With GGA-PBEsol, we obtain for hexagonal perovskite Ta4Ba5O15 a lowest q = 0 optical phonon frequency ν_opt (minus sign if imaginary) of 64.75 1/cm.
With GGA-PBEsol, we obtain for MgGeAsP (I2_12_12_1, No. 24) a lowest q = 0 optical phonon frequency ν_opt (minus sign if imaginary) of 79.51 1/cm.
Calculations on SnLiBa (P6_3/mmc, No. 194) with GGA-PBEsol yield a crystal density of 4.722 g/cm³, a mean nearest-neighbor separation of 3.197 angstrom, an a of 5.194 angstrom, a lattice parameter c of 7.915 angstrom and an average Li-site bond length (3 nearest neighbors) of 2.999 angstrom.
Calculations on PtSrSe6 (P-1, No. 2) with TASK yield a calculated minimum direct band gap of 1.119 eV.
Calculations on Zn7S4Te3 (R3m, No. 160) with PET-OMat-S (machine-learned potential) yield a lowest q = 0 optical phonon frequency ν_opt (minus sign if imaginary) of 26.69 1/cm, a directionally averaged lattice thermal conductivity κL at 300 K of 5.791 W/m·K, a κL (⊥ c, 300 K) of 6.409 W/m·K, a lattice thermal conductivity κL along c at 300 K of 4.554 W/m·K and an average κL at 300 K (isotopically pure) of 5.953 W/m·K.
Calculations on ordered Mg0.5Hg0.5O (R-3m, No. 166) with TASK yield a calculated Eg of 2.85 eV.
With HSE, we obtain for Ca2Ni3Au (R-3m) (remark: without LO-TO splitting) a top zone-centre optical mode of 230 1/cm.
Calculations on W3Mo3Nb4Ta2 (I4/mmm, No. 139) with GGA-PBEsol yield a mean density of states in a window of roughly ±0.4 eV centred on EF of 0.719 states/eV per atom, a polycrystalline shear modulus in the Voigt-Reuss-Hill approximation of 88.17 GPa, an E_VRH of 236.3 GPa, a max. Γ phonon freq. (computed cell) of 250.2 1/cm, an E_mix (ref. TaNb2Mo3 and TaNb2W3, both P4/mmm) of 0.725 meV per atom and a Hill-averaged Poisson ratio of 0.340.
With r2SCAN+rVV10, we obtain for CaInGa2 (Cmcm) a mean density of states in a window of roughly ±0.2 eV centred on EF of 0.364 states/eV per atom.
Calculations on GeSi2 (I4_1/amd, No. 141) (+1.6% equibiaxial strain in (001)) with r²SCAN yield a calculated Eg of 0.43 eV.
With optB88-vdW, we obtain for MgAu2SiTe4 (I-4, No. 82) an atomic volume of 31.9 Å3/atom.
Calculations on Ir2CuMg (Cmm2) with GGA-PBEsol (remark: doubtful: it relaxed to a cell whose proportions differ from the given one's by over 8%) yield a calculated Eg of 0.00 eV.